First-principles data

rVV10 run on orthorhombic VNO2F6 (Cmmm, #65) finished: E_f = -2.0 eV/atom
r²SCAN run on tetragonal GeSn4SeTe4 (I4mm, #107) finished: E_f = -0.2 eV/atom
r2SCAN+D3(BJ) run on trigonal HfZr2S6 (P-31m, #162) finished: E_f = -1.9 eV/atom
HSE run on orthorhombic MgLuNO (Pmma, #51) finished: E_f = -2.2 eV/atom
r2SCAN+SOC run on hexagonal Zr3Pt2RuZn3 (P-62m, #189) finished: E_f = -0.7 eV/atom
r²SCAN run on Na4Be4AsP3 (I4mm) finished: E_f = -0.5 eV/atom
DFT-LDA run on rhombohedral Cs2RbGaF6 (R-3, #148) (remark: doubtful: it includes the strain energy of another functional's geometry) finished: E_f = -3.0 eV/atom
PET-OMat-S (machine-learned potential) run on rhombohedral Cd3Hg2Zn2Te7 (R3m, #160) finished: E_f = -0.4 eV/atom
MACE-MPA-0 (machine-learned potential) run on hexagonal Mg3N2 (P6_3/mmc, #194) finished: E_f = -0.7 eV/atom; vs expt.: Mg3N2 (Ia-3): formation enthalpy -463.2 kJ/mol (298 K)
GGA-PBEsol run on tetragonal TiNi5P (P4/mmm, #123) finished: E_f = -0.5 eV/atom
LAK run on cubic NiCo3 (Pm-3m, #221) finished: E_f = 0.0 eV/atom
N12 run on rhombohedral ordered PbS0.8Se0.2 (R-3m, #166) finished: E_f = -0.4 eV/atom